Computed values

Cu3Au-type PtCu3 (r2SCAN-relaxed structure) was studied in PBEsol + Boltzmann transport with a constant mean free path (remark: the same calculation in r2SCAN missed its lab check; the mean Hall coefficient's sign depends on the scattering that is assumed), where its ordinary weak-field Hall coefficient at 295 K (negative if electron-like) equals 0.589 ×10⁻¹⁰ m³/C.
Within r²SCAN, an O atom (neighbours In at 2.13 Å (which has 6 O), In at 2.18 Å (3 O), In at 2.22 Å (5 O), In at 2.32 Å (5 O); 2.04 Å from the defect) at an O vacancy holding one H (charge -1; as H on metal; the missing O was bonded to 3 In and 1 Zn; nearest metals In at 1.8 Å, In at 2.0 Å, Zn at 2.1 Å, In at 3.2 Å and In at 3.4 Å) in amorphous In-Zn oxide (In:Zn = 2:1) (remark: not checked against measurements; a learned potential made the glass; it may ionize in a larger cell; metals trap two of the electrons, and in HSE06 such forms are almost never as stable as charge +1; includes a lasting rearrangement of the glass; without the cell's charged background, about 0.2 eV higher per unit of positive charge; with the core hole its sign may differ) is found to have an initial-state O 1s binding-energy shift (relative to its element's mean in the defect-free film) of -0.01 eV and an initial-state O 1s binding-energy shift (relative to the same atom without the defect) of 0.46 eV.
Within ωB97M-V//ωB97X-D3(BJ), the gas-phase dissociation InMe(OH) → InMe + OH (remark: not checked against measurements) is found to have a bond dissociation energy at 0 K of 2.44 eV.
The reaction O-H* + SiH3Me → O-SiH2Me* + H2 (SiH3Me = methylsilane) on amorphous HfO2 with 6.7 OH per nm² (1.19 nm² cell, gas at 10 Pa) was studied in transition-state theory on r2SCAN+rVV10 (remark: this method missed its lab check on sticking probabilities; one patch of a glass that a learned potential made; other bonds change too), where its log10 of the net rate per site in s⁻¹, ignoring competing reactions (150 °C) equals -0.5, its log10 of the net rate per site in s⁻¹, ignoring competing reactions (250 °C) equals -0.5, its log10 of the net rate per site in s⁻¹, ignoring competing reactions (350 °C) equals -0.4 and its log10 of the net rate per site in s⁻¹, ignoring competing reactions (450 °C) equals -0.4.
Within ωB97M-V/SMD//B3LYP-D4 with no outer waters, the aqueous [Zn(CH2N5)(H2O)5]⁺ ion (octahedral, singlet, ligand bound by 1 ring N; ligand, in any protonation state: 5-aminotetrazolate) is found to have an intrinsic atomic orbital charge on Zn of 1.56 e, an intrinsic atomic orbital charge on the 5-aminotetrazolate ligand of -0.78 e, a mean intrinsic atomic orbital charge per water ligand of 0.04 e and an intrinsic atomic orbital charge on the most positive H of 0.435 e.
Within r²SCAN, F on O's site next to a vacancy of O in monoclinic ZrO2 (P21/c) (charge -1, on the O site with 4 Zr at 2.15 to 2.27 Å and the O site with 3 Zr at 2.05 to 2.16 Å, atom: Zr with 5 O at 2.10 to 2.25 Å and 1 F at 2.23 Å, 2.0 Å from the defect) is found to have a Bader charge of Zr (ground state) of 1.77 e and a change in the Bader charge of Zr (from the perfect crystal) of -0.89 e.
Within r2SCAN+rVV10 on r2SCAN geometries, cleavage along a (0001) plane doped with P at Ru sites in Ru (P63/mmc) (1 P per 4 primitive in-plane unit cells (planar density 3.95 × 10¹⁴ cm⁻²), electrically neutral cell, fracture plane between layers initially 2.13 Å apart) (remark: not checked against measurements) is found to have a relaxed work of separation (both faces together) of 5.39 J/m².
the transition state of the gas-phase reaction Ru(tmm)(CO)2 + Si(OOH)(OSiH3)3 → RuH(OOSi(OSiH3)3)(tmm)(CO)2 (singlet path; second reactant: a molecular model of a hydroperoxide; surface modeled: silica; tmm: trimethylenemethane) was studied in ωB97X-D3(BJ), where its magnitude of the imaginary frequency equals 953 cm-1, its C-H distance (additional bond between the two reactants) equals 1.88 Å, its C-H Mayer bond order (additional bond between the two reactants) equals 0.14 and its total Hirshfeld charge on the first reactant's atoms equals 0.26 e.
Within r2SCAN with semicore states, an O atom (bonded to 3 Ga at 1.81 to 1.94 Å) in amorphous In-Ga-Zn oxide (In:Ga:Zn = 1:4:1) (defect-free, quenched sample 2) (remark: such values missed their lab check; a learned potential made the glass) is found to have a quadrupole coupling C_Q of ¹⁷O of 3.66 MHz.
The Ag(Si) defect in Si (charge -2, spin 1/2, about C1 symmetry, nucleus: Si with 4 Si at 2.36 to 2.37 Å, 3.85 Å from the atom with the most spin) was studied in HSE (remark: the isotropic part lacks core polarization), where its principal ²⁹Si hyperfine value (smallest in size) equals -28.0 MHz, its principal ²⁹Si hyperfine value (middle in size) equals -28.9 MHz and its principal ²⁹Si hyperfine value (largest in size) equals -40.8 MHz.
The 24 Ga atoms in amorphous-phase InGaZnO4 (non-defective cell, melt-quench realization 3) was studied in LAK on r2SCAN geometries (remark: such values missed their lab check; a learned potential made the glass), where its mean size of the quadrupole coupling C_Q of ⁷¹Ga (over all) equals 16.4 MHz, its mean size of the quadrupole coupling C_Q of ⁷¹Ga (over the 20 bonded to 4 O) equals 16.5 MHz and its mean size of the quadrupole coupling C_Q of ⁷¹Ga (over the 4 bonded to 5 O) equals 15.8 MHz.
polar o-ZrO2 with 6.25% of the cations replaced by Sm and 1.56% of the O sites left vacant as compensation (zero stress, single Zr30Sm2O63 SQS, lowest-energy unconstrained switching path found, 32 f.u. reversed) was studied in r2SCAN+rVV10 (remark: not checked against measurements), where its switching barrier equals 28.4 meV per formula unit.
gaseous Ru(CO)4(NH3)⁻ (doublet, in loosely held pieces, anion of: amminetetracarbonylruthenium) was studied in ωB97X-D3(BJ), where its shortest Ru-C distance equals 1.888 Å and its Ru-N distance equals 4.037 Å.
a-Ga-Zn-O (Ga:Zn = 1:1) containing an O_i defect (site forming a peroxide in charge state 0, one O bonded to Ga (1.88 Å) and Zn (1.99 Å), the other to two Zn (1.98 and 1.98 Å)) was studied in DD-PBE0 (remark: a learned potential made the glass; not checked against measurements, and a related check on crystals missed; a single hole may be bound too weakly; one site in one model), where its effective correlation energy U equals -0.69 eV.
The O atom (of those within 4 Å) whose 1s level changes most at an O vacancy (charge +2) in amorphous phase of In-Ga-Zn-O with 2:1:1 cation stoichiometry was studied in r2SCAN with half a core hole (remark: such values missed their lab check; a learned potential made the glass; some sites aren't minima in HSE06; some sites include a lasting rearrangement of the glass), where its onset of the O K-edge absorption (where the cross-section reaches 0.25 Mb, with 1 eV broadening, calibrated to ZnO's measured peak, mean over 16 sites) equals 531.48 eV, its onset of the O K-edge absorption (where the cross-section reaches 0.25 Mb, with 1 eV broadening, calibrated to ZnO's measured peak, lowest of 16 sites) equals 530.27 eV, its onset of the O K-edge absorption (where the cross-section reaches 0.25 Mb, with 1 eV broadening, calibrated to ZnO's measured peak, highest of 16 sites) equals 532.92 eV, its scatter (1σ) of the onset of the O K-edge absorption (over 16 sites) equals 0.58 eV, its centroid of the O K-edge absorption (over 528 to 548 eV, with 1 eV broadening, calibrated to ZnO's measured peak, mean over 16 sites) equals 538.70 eV and its centroid of the O K-edge absorption (over 528 to 548 eV, with 1 eV broadening, calibrated to ZnO's measured peak, lowest of 16 sites) equals 538.07 eV.
Within GGA-PBEsol, ZrO2:Ge (6.25 cat%) in the monoclinic P21/c phase (polar-phase (001) in-plane lattice, ε_∥ = -2%, this phase in its lowest-energy epitaxial orientation, single quasirandom Zr30Ge2O64 supercell) (remark: not checked against measurements) is found to have a calculated band gap (counting any defect levels) of 3.33 eV.
Within rev-vdW-DF2, Hf(NMe2)4 on the clean W(110) surface (coverage 0.88 per nm², reacted: split into HfC8H23N4 (on W) and H (on W), 1 C-H bond opened) (remark: the same calculation in r2SCAN+rVV10 missed its lab check; other products may be lower) is found to have a reactive adsorption energy from the gas (negative if exothermic) of -4.35 eV.
Within RPBE ΔSCF on r2SCAN+rVV10 geometries, a C atom (bonded to O and 2 C, and to Mo of the surface) of intact adsorbed acetylacetone (enol) on Mo(110) (clean surface) (adsorbed at a surface density of 0.89 × 10¹⁴ per cm²) (remark: not checked against measurements) is found to have a core-level C 1s binding-energy shift (relative to C bonded to O and 2 C in gaseous Hacac, 1.25, 1.43 and 1.50 Å from its heavy neighbours, after adding the adsorbate-free surface's work function) of -2.28 eV.
A Zn atom (bonded to 5 O at 1.98 to 2.34 Å) in amorphous phase of In-Ga-Zn-O with 1:3:6 cation stoichiometry (non-defective cell, melt-quench realization 2) was studied in HSE06 on r2SCAN geometries (remark: such values missed their lab check; a learned potential made the glass), where its quadrupole coupling C_Q of ⁶⁷Zn equals -26.7 MHz.
the protonolysis reaction TaCl5(g) + H2O2(g) → Ta(OOH)Cl4(g) + HCl(g) was studied in r2SCAN-D4//ωB97X-D3(BJ) (remark: the same calculation in ωB97M-V missed its lab check on transition metals' reaction enthalpies), where its reaction enthalpy at 298 K equals -25.6 kJ/mol.
one Cr atom on free-standing monolayer h-BN with a 21.8° tilt boundary of pentagons and heptagons, with N-N bonds was studied in r2SCAN+rVV10 (remark: not checked against measurements; a trap on the path costs more to leave; from below, a trap on the path costs more to leave), where its barrier to pass through the sheet from where it lands (from above) equals 1.10 eV and its barrier to pass through the sheet from where it lands (from below) equals 1.08 eV.
monoclinic (P21/c) ZrO2 with Y on 12.5% of the cation sites and compensating vacancies on 3.12% of the O sites, with the dopants filling adjacent cation planes in turn, normal to the polar phase's c axis (stress-free, Zr28Y4O62 cell) was studied in r²SCAN (remark: not checked against measurements), where its calculated band gap (counting any defect levels) equals 4.04 eV.
As substituting for Si at the (131) twin boundary in C54 TiSi2 (substituting for Si 3.6 Å from the boundary plane, one solute atom per 0.73 nm², with a the shortest axis and c the longest) was studied in r²SCAN (remark: not checked against measurements), where its segregation energy from a substitutional site in bulk TiSi2 (negative if bound) equals 0.10 eV.
Within B3LYP-D4/C-PCM with no outer waters, aqueous [Sn(OH)5(H2O)]⁻ (octahedral, singlet) is found to have a highest harmonic wavenumber of 3821 cm-1.